Calculated properties

According to r2SCAN, the C40 VSi2(0001) / 7 Cl atoms per nm² / C40 VSi2(0001) junction (listed from the bottom up, close-packed rows parallel) (remark: an idealized interface) has a Bader charge transfer per unit area, Cl (positive when the Cl donates electrons) of -5.0 e/nm². At the ωB97M-V/C-PCM//B3LYP-D4 level, the aqueous cleavage of the Si-O bond of SiF3-OSi(OH)2F (a cluster model of SiO2) by H3PO4 (3 further explicit waters, etchant at 1 mol/L, associative path) (remark: this method missed its lab check; in ωB97M-V/SMD it lies below a neighboring minimum, so is no barrier from that side) shows a free energy of the H-transfer transition state TS3 relative to the isolated reactants at 25 °C of 29.4 kJ mol⁻¹. At the rev-vdW-DF2 level, the surface reaction CH2NH2_ads → CH2_ads + NH2_ads over Mo(321) (remark: this method missed its lab check) shows a transition-state energy relative to the adsorbed reactant of 0.73 eV. At the transition-state theory on r2SCAN+rVV10 level, PCl3 adsorbed on bare Si0.5Ge0.5(100) in the p(2×2) buckled-dimer reconstruction (simulation cell cross-section 1.22 nm²) (remark: not checked against measurements; one random arrangement of the alloy) shows an activation energy of non-dissociative desorption at 250 °C (Arrhenius) of 1.00 eV, a log10 of the frequency factor for molecular desorption in s⁻¹ at 250 °C of 16.9, a decadic logarithm of the molecular desorption rate constant in s⁻¹ at 150 °C of 5.0, a decadic logarithm of the molecular desorption rate constant in s⁻¹ at 250 °C of 7.3, a decadic logarithm of the molecular desorption rate constant in s⁻¹ at 350 °C of 8.8 and a decadic logarithm of the molecular desorption rate constant in s⁻¹ at 450 °C of 9.9. At the r2SCAN+rVV10 level, the reaction SnCl4(g) + H* → SnCl3* + HCl(g) (exchange with a surface group; the two bonds swap partners) at a surface Si atom on hydrogen-terminated Si(111) surface (slab area 1.15 nm² per cell) (remark: its k-points omit Γ, so the gap may be too wide; other bonds change too) shows a computed energy gap of the reacted thin slab including surface states once any gaseous product has left of 1.26 eV. At the ωB97M-V//ωB97X-D3(BJ) level, the gas-phase dissociation ZrCp2Cl2⁺ → ZrCpCl2 + Cp⁺ (remark: not checked against measurements) shows a dissociation energy D_0 of 3.61 eV. At the r2SCAN level, an In atom (bonded to 5 O and 1 H; to 6 O without the defect; 2.01 Å from the defect) at interstitial H (charge -1; as H on metal; nearest metals In at 1.9 Å, In at 2.0 Å, Zn at 3.1 Å, Zn at 3.2 Å and In at 3.3 Å) in amorphous InGaZnO_x (In/Ga/Zn molar ratio 2/1/2) (remark: such values missed their lab check, which had only other elements; a learned potential made the glass; the structure isn't a minimum in HSE06; usually not the lowest form at this charge) shows a ¹¹⁵In quadrupolar coupling constant C_Q of 145 MHz and a quadrupolar asymmetry parameter ηQ of 0.24. According to LAK on r2SCAN geometries, an O atom (bonded to 1 In and 3 Zn; 3.26 Å from the defect) at interstitial H (charge -1; as a hydroxyl; nearest metals Zn at 2.3 Å, In at 2.4 Å, Zn at 2.4 Å, Zn at 2.5 Å and Zn at 2.8 Å) in InGaZnO4 (amorphous) (remark: such values missed their lab check; a learned potential made the glass; it may ionize in a larger cell; metals trap two of the electrons, and in HSE06 such forms are almost never as stable as charge +1; includes a lasting rearrangement of the glass; the sign means little, as η is near 1) has a ¹⁷O C_Q of 2.37 MHz. According to rev-vdW-DF2//r2SCAN+rVV10, the reaction Be (adatom) + In (top layer) → Be (top layer) + In (adatom) (an adatom's exchange into the top layer) on clean InN(10-10) (1.61 nm² cell) (remark: not checked against measurements; a carrier lies partly on the slab's underside) has a forward reaction barrier, Ea,fwd of 0.74 eV and a reverse activation barrier Ea(rev) of 2.31 eV. According to B2GP-PLYP-D3(BJ)//ωB97X-D3(BJ), the gas-phase dissociation BHBr2 → BHBr + Br (remark: not checked against measurements) has a bond cleavage energy at 0 K of 4.34 eV. At the r2SCAN-D4//PBE0-D3(BJ) level, the gas-phase reaction MoO(NMe2)4 → Mo(O)H(NMe2)3 + MeN=CH2 (remark: not checked against measurements) shows a ΔH^‡(298 K), single step of 168.5 kJ mol⁻¹. At the ωB97M-V//ωB97X-D3(BJ) level, the gas-phase ligand exchange MoF6 + Al(N(CH3)2)3 → Mo(N(CH3)2)F5 + Al(N(CH3)2)2F (remark: not checked against measurements) shows an enthalpy of the singlet transition state for step 1 of 2 relative to the separated reactants at 298 K of -5.5 kJ mol⁻¹. At the r2SCAN level, titanium mononitride (#225) (tensile loading in the [221] direction, uniaxial stress state) (remark: past the first instability in r2SCAN) shows a Cauchy stress at 15% tensile strain of 50.5 GPa, a Cauchy stress at 17.5% tensile strain of 53.9 GPa, a Cauchy stress at 20% tensile strain of 56.2 GPa, a Cauchy stress at 22.5% tensile strain of 58.0 GPa, a Cauchy stress at 25% tensile strain of 59.0 GPa and a Cauchy stress at 27.5% tensile strain of 59.6 GPa. According to ωB97X-D3(BJ), gaseous Ru(CO) (name: carbonylruthenium) has a Hirshfeld atomic charge of Ru of 0.21 e, a CO ligand charge (Hirshfeld) of -0.21 e, a Hirshfeld spin density on Ru of 1.98 and a carbonyl ligand Hirshfeld spin population of 0.02. According to ωB97X-D3(BJ), gaseous SnCl4(NMe3)⁻ (doublet, anion of: tetrachloro(trimethylamine)tin) has a maximum Hirshfeld Nα − Nβ on one Cl atom of 0.19 and a Hirshfeld spin population on the trimethylamine ligand of 0.08. At the r2SCAN+rVV10 level, yttrium-doped GaN, hexagonal BN-like polymorph with planarity enforced, 8.33% cation-site doping (epitaxially strained to the (0001) plane of the wurtzite phase at -1% biaxial strain, single Ga44Y4N48 SQS) (remark: not checked against measurements) shows a lattice constant a of 3.199 Å and a c-axis lattice constant of 5.284 Å.